First-principles data

## Al6 Nb1 Ni3 Ta2 (space group Cm), neutral vacancy on the aluminum sublattice (site 4 of 6), 36-atom supercell, elemental reference states
vdW-DF-cx results
remark: doubtful: it includes the strain energy of another functional's geometry
formation energy E$_f$: 2.70 eV

## Cr5S8 (space group C2/m), neutral Cr vacancy (site 3 of 3), 26-atom cell, Cr-rich
GGA-PBEsol results
remark: not the ground state
formation energy E$_f$: 2.45 eV

## Ir6 Ta1 Zr1 (space group P4/mmm), neutral vacancy on the tantalum sublattice, 32-atom supercell, elemental reference states
HSE results
remark: doubtful: it includes the strain energy of another functional's geometry
formation energy E$_f$: 7.23 eV

## Cu2 Ga1 Mn1 (space group P4/mmm), neutral copper on the manganese site, 32-atom supercell, elemental reference states
r2SCAN+rVV10 results
formation energy E$_f$: 0.35 eV

## Cd4 S5 Sn1 (space group I4/mmm), neutral vacancy on the cadmium sublattice (site 1 of 2), 50-atom supercell, elemental reference states
GGA-PBEsol results
formation energy E$_f$: 0.63 eV

## Co1 V5 (space group Cmmm), neutral carbon at an interstitial site, cobalt-rich, 36 atoms/cell
GGA-PBEsol results
formation energy E$_f$: -0.64 eV

## Al3 As3 Ga5 P5 (space group P1), neutral aluminum on the gallium site (site 4 of 5), 32-atom supercell, elemental reference states
PBEsol+D3(BJ) results
remark: doubtful: it includes the strain energy of another functional's geometry
formation energy E$_f$: 0.02 eV

## rock-salt lanthanum monosulfide (space group Fm$\bar{3}$m), neutral vacancy on the sulfur sublattice, sulfur-rich, 32 atoms/cell
r2SCAN+SOC results
remark: doubtful: it includes the strain energy of another functional's geometry
formation energy E$_f$: 5.28 eV

## Pd6InSb (space group P-6m2), neutral Pd vacancy (site 1 of 2), 24-atom cell, from the pure elements
BLYP results
remark: doubtful: it includes the strain energy of another functional's geometry
formation energy E$_f$: -0.09 eV

## WMoGeSi3 (space group P4mm), neutral Mo-on-W antisite, 24-atom cell, from the pure elements
PET-OMat-S (machine-learned potential) results
formation energy E$_f$: -0.47 eV

## Cd4 Se5 Te1 Zn2 (space group Cm), neutral vacancy on the zinc sublattice (next to 3 Se and 1 Te), 36-atom supercell, elemental reference states
AM05 results
remark: doubtful: it includes the strain energy of another functional's geometry
formation energy E$_f$: 2.74 eV

## Al8 Ca3 La1 (space group R3m), neutral vacancy on the aluminum sublattice (site 2 of 4), 48-atom supercell, elemental reference states
PET-OMat-S (machine-learned potential) results
formation energy E$_f$: 1.34 eV

## SrLa2RuO6 (space group R-3), neutral La vacancy, 30-atom cell, from the pure elements
TPSS results
remark: doubtful: it includes the strain energy of another functional's geometry
formation energy E$_f$: 6.87 eV

## K8 Na3 Tl13 (space group R$\bar{3}$m), neutral vacancy on the potassium sublattice (16-fold site), 24-atom supercell, elemental reference states
HSE results
remark: doubtful: it includes the strain energy of another functional's geometry
formation energy E$_f$: 0.94 eV

## Ge5Si7 (space group P2), neutral Si vacancy (site 3 of 5), 48-atom cell, Ge-rich
r2SCAN+rVV10 results
remark: doubtful: it includes the strain energy of another functional's geometry
formation energy E$_f$: 3.42 eV

## Ge5 S1 Y8 (space group I$\bar{4}$), neutral vacancy on the germanium sublattice (site 2 of 2), 28-atom supercell, elemental reference states
HSE results
remark: doubtful: it includes the strain energy of another functional's geometry
formation energy E$_f$: 3.17 eV